Formula & Symmetry & Case & Method & Result \\
\hline
Ca2ScO3 & Immm, #71 & - & DFT-r2SCAN & smallest principal plasma frequency ħω_p 3.87 eV; Ep,mid/Ep,max of the three principal plasma energies 0.99; fraction of incident solar radiation absorbed by a flat surface 41 %; plasmonic quality factor −ε1/ε2 at 1550 nm 5.70; 1550 nm reflectivity 94 %; reflectance difference between polarizations at 1550 nm 4 points \\
ThAsSe & P4/nmm, #129 & wavelength: 555, thickness: 200 & DFT-PBEsol & smallest principal plasma frequency ħω_p 1.47 eV; Ep,mid/Ep,max of the three principal plasma energies 1; 555 nm reflectivity 31 %; plasmonic quality factor −ε1/ε2 at 555 nm 0.00; lightness L* 64; a* value 3 \\
Sc2Mo & I4/mmm, #139 & wavelength: 633, thickness: 10 & DFT-PBEsol & smallest principal plasma frequency ħω_p 4.00 eV; Ep,mid/Ep,max of the three principal plasma energies 1; 633 nm reflectivity 52 %; plasmonic quality factor −ε1/ε2 at 633 nm 0.09; lightness L* 76; a* value 3 \\
C14 Ta2Ni3Si & - & wavelength: 633, thickness: 10 & DFT-PBEsol & smallest principal plasma frequency ħω_p 2.70 eV; Ep,mid/Ep,max of the three principal plasma energies 0.78; 633 nm reflectivity 55 %; plasmonic quality factor −ε1/ε2 at 633 nm 0.04; lightness L* 79; a* value 0.00 \\
Sr2NbO4 & I4/mmm, #139 & - & DFT-r2SCAN & smallest principal plasma frequency ħω_p 0.29 eV; Ep,mid/Ep,max of the three principal plasma energies 1; fraction of incident solar radiation absorbed by a flat surface 66 %; T_vis (daylight, 10 nm thick film) 93 %; plasmonic quality factor −ε1/ε2 at 633 nm 0.00; 633 nm reflectivity 5 % \\
Ni7B3 & P63mc & wavelength: 633, thickness: 10 & DFT-r2SCAN & smallest principal plasma frequency ħω_p 2.35 eV; Ep,mid/Ep,max of the three principal plasma energies 0.56; 633 nm reflectivity 56 %; plasmonic quality factor −ε1/ε2 at 633 nm 0.21; lightness L* 78; a* value 2 \\
zirconium monosulfide & P4/nmm, #129 & wavelength: 930, thickness: 10 & DFT-r2SCAN & smallest principal plasma frequency ħω_p 2.69 eV; Ep,mid/Ep,max of the three principal plasma energies 1; spectral width of the transparent region above the lowest plasmon frequency 0.00 eV; 930 nm reflectivity 61 %; plasmonic quality factor −ε1/ε2 at 930 nm 0.41; lightness L* 82 \\
Ti3Si & P4_2/n, #86 & wavelength: 633, thickness: 10 & DFT-PBEsol & smallest principal plasma frequency ħω_p 1.20 eV; Ep,mid/Ep,max of the three principal plasma energies 0.63; 633 nm reflectivity 53 %; plasmonic quality factor −ε1/ε2 at 633 nm 0.00; lightness L* 77; a* value 1 \\
Tm6Ni2Sn & Immm & wavelength: 430, thickness: 10 & DFT-r2SCAN & smallest principal plasma frequency ħω_p 1.55 eV; Ep,mid/Ep,max of the three principal plasma energies 0.97; 430 nm reflectivity 49 %; plasmonic quality factor −ε1/ε2 at 430 nm 0.10; lightness L* 77; a* value 1 \\
Tm6Ni2Pb & Immm, #71 & wavelength: 430, thickness: 10 & DFT-r2SCAN & smallest principal plasma frequency ħω_p 1.27 eV; Ep,mid/Ep,max of the three principal plasma energies 0.99; 430 nm reflectivity 49 %; plasmonic quality factor −ε1/ε2 at 430 nm 0.06; lightness L* 77; a* value 1 \\
La3SCl3 & Pm-3m, #221 & - & DFT-r2SCAN & smallest principal plasma frequency ħω_p 4.85 eV; Ep,mid/Ep,max of the three principal plasma energies 1; fraction of incident solar radiation absorbed by a flat surface 40 %; T_vis (daylight, 10 nm thick film) 63 %; plasmonic quality factor −ε1/ε2 at 633 nm 0.66; 633 nm reflectivity 46 % \\
Cu2TeSe2 & C2/m & wavelength: 555, thickness: 200 & DFT-PBEsol & smallest principal plasma frequency ħω_p 2.88 eV; Ep,mid/Ep,max of the three principal plasma energies 0.79; 555 nm reflectivity 57 %; plasmonic quality factor −ε1/ε2 at 555 nm 0.63; lightness L* 80.1; a* value -1 \\
Nb2Se & C2/m, #12 & wavelength: 555, thickness: 200 & DFT-PBEsol & smallest principal plasma frequency ħω_p 2.23 eV; Ep,mid/Ep,max of the three principal plasma energies 0.86; 555 nm reflectivity 54 %; plasmonic quality factor −ε1/ε2 at 555 nm 0.00; lightness L* 78.5; a* value 0.00 \\
ScNiBC & P4/nmm, #129 & wavelength: 633, thickness: 10 & DFT-PBEsol & smallest principal plasma frequency ħω_p 2.74 eV; Ep,mid/Ep,max of the three principal plasma energies 0.76; 633 nm reflectivity 50 %; plasmonic quality factor −ε1/ε2 at 633 nm 0.00; lightness L* 76; a* value 0.00 \\
YB2C2 & P4/mbm, #127 & - & DFT-r2SCAN & smallest principal plasma frequency ħω_p 5.20 eV; Ep,mid/Ep,max of the three principal plasma energies 1; fraction of incident solar radiation absorbed by a flat surface 48 %; T_vis (daylight, 10 nm thick film) 66 %; plasmonic quality factor −ε1/ε2 at 633 nm 0.01; 633 nm reflectivity 45 % \\
Ag3TeSe4 & Cmmm, #65 & wavelength: 633, thickness: 10 & DFT-PBEsol & smallest principal plasma frequency ħω_p 4.68 eV; Ep,mid/Ep,max of the three principal plasma energies 0.99; 633 nm reflectivity 71 %; plasmonic quality factor −ε1/ε2 at 633 nm 0.76; lightness L* 87; a* value -2 \\
La2Te & Pnma & wavelength: 633, thickness: 10 & r²SCAN+rVV10 & smallest principal plasma frequency ħω_p 1.39 eV; Ep,mid/Ep,max of the three principal plasma energies 0.91; 633 nm reflectivity 60 %; plasmonic quality factor −ε1/ε2 at 633 nm 0.54; lightness L* 79; a* value -3 \\
CuIn2Se4 & Fd-3m, #227 & - & r²SCAN+rVV10 & smallest principal plasma frequency ħω_p 2.23 eV; Ep,mid/Ep,max of the three principal plasma energies 1; fraction of incident solar radiation absorbed by a flat surface 68 %; T_vis (daylight, 10 nm thick film) 77 %; plasmonic quality factor −ε1/ε2 at 633 nm 0.00; 633 nm reflectivity 16 % \\
LaMg2Bi2 & P-3m1, #164 & wavelength: 633, thickness: 10 & DFT-PBEsol & smallest principal plasma frequency ħω_p 1.26 eV; Ep,mid/Ep,max of the three principal plasma energies 1; 633 nm reflectivity 48 %; plasmonic quality factor −ε1/ε2 at 633 nm 0.00; lightness L* 73; a* value 1 \\
La5Sn2Bi2 & Cmce, #64 & wavelength: 633, thickness: 10 & DFT-PBEsol & smallest principal plasma frequency ħω_p 1.47 eV; Ep,mid/Ep,max of the three principal plasma energies 0.90; 633 nm reflectivity 44 %; plasmonic quality factor −ε1/ε2 at 633 nm 0.00; lightness L* 73; a* value -2 \\
MgGa5O8 & F-43m & - & DFT-r2SCAN & smallest principal plasma frequency ħω_p 2.84 eV; Ep,mid/Ep,max of the three principal plasma energies 1; fraction of incident solar radiation absorbed by a flat surface 73 %; T_vis (daylight, 10 nm thick film) 91 %; plasmonic quality factor −ε1/ε2 at 633 nm 0.01; 633 nm reflectivity 20 % \\
SrNi2Ir3 & P6/mmm & wavelength: 633, thickness: 10 & DFT-PBEsol & smallest principal plasma frequency ħω_p 4.08 eV; Ep,mid/Ep,max of the three principal plasma energies 1; 633 nm reflectivity 67 %; plasmonic quality factor −ε1/ε2 at 633 nm 0.32; lightness L* 86; a* value 1 \\
CaLaGe3 & Fmmm & wavelength: 555, thickness: 200 & DFT-PBEsol & smallest principal plasma frequency ħω_p 1.30 eV; Ep,mid/Ep,max of the three principal plasma energies 0.86; 555 nm reflectivity 47 %; plasmonic quality factor −ε1/ε2 at 555 nm 0.00; lightness L* 74.2; a* value 0.00 \\
Hf3C2O & C2/m, #12 & wavelength: 633, thickness: 10 & DFT-PBEsol & smallest principal plasma frequency ħω_p 3.97 eV; Ep,mid/Ep,max of the three principal plasma energies 0.71; 633 nm reflectivity 56 %; plasmonic quality factor −ε1/ε2 at 633 nm 0.66; lightness L* 70; a* value 11 \\